DFT results

[r2SCAN with HSE06 band edges] AgHf/a-ZrO₂ interface (remark: a learned potential made the glass; doubtful): Schottky barrier Φp = 4.21 eV
[r²SCAN] MoRe/a-SiO₂ interface (remark: a learned potential made the glass): EWF = 4.18 eV, work function Φ of the detached electrode = 4.01 eV, unrelaxed Wad = 2.01 J/m²
[r2SCAN+rVV10] Te₂O₅(100) covered by CuTe(001) (remark: this method failed a lab check: work of separation): work of separation (WoS) = 0.453 J/m²
[r2SCAN+rVV10 with HSE06 band edges] Si-terminated X1 oxyorthosilicate-type La₂SiO₅(010)–Ir(111) interface: Schottky barrier Φn = 2.93 eV
[r2SCAN+rVV10] SnO₂(100) covered by SiC₂N₄(110), coincidence cell 3: work of separation (WoS) = 0.876 J/m², shortest interfacial contact distance = 1.66 angstrom, interfacial dipole shift = -0.957 eV
[r2SCAN+rVV10 with HSE06 band edges] ScNbO₄(110) deposited on LiAlGe(110), coincidence cell 2: valence band discontinuity ΔEv (positive if higher in ScNbO₄) = -4.80 eV, conduction band discontinuity ΔEc (positive if higher in ScNbO₄) = 0.0150 eV
[r2SCAN+rVV10] F-43m GaN(100) on Fm-3m LiF(100): work of separation (WoS) = 1.08 J/m², shortest interfacial contact distance = 1.93 angstrom, interfacial dipole shift = 1.52 eV
[r2SCAN+rVV10 with HSE06 band edges] rhombohedral MoS₂(0001) with a HfIr₃(111) overlayer (remark: this method failed a lab check: a barrier's change between two metals on one substrate): Schottky barrier Φn = 0.458 eV, Schottky barrier Φp = 0.953 eV
[r2SCAN+rVV10] Ta₂B(001) covered by Hf(0001), coincidence cell 3: work of separation (WoS) = 4.75 J/m², shortest interfacial contact distance = 2.47 angstrom, ΔΦ (Hf relative to Ta₂B) = -0.898 eV
[r2SCAN+rVV10] Bi₂SiO₅(110) covered by SrTiO₃(110): work of separation (WoS) = 1.14 J/m², shortest interfacial contact distance = 2.10 angstrom, interfacial dipole shift = 0.950 eV
[r2SCAN+rVV10 with HSE06 band edges] monolayer α-In₂Se₃ (tetrahedral In down) contacted by HfSiS (remark: this method failed a lab check: a barrier's change between two contacts, against spectra): Schottky barrier Φn = 0.662 eV, Schottky barrier Φp = 0.876 eV
[r2SCAN+rVV10] I-42d ZnSnP2(110) on P63/m Si3N4(10-10): work of separation (WoS) = 1.72 J/m², shortest interfacial contact distance = 1.69 angstrom, interfacial dipole shift = -0.411 eV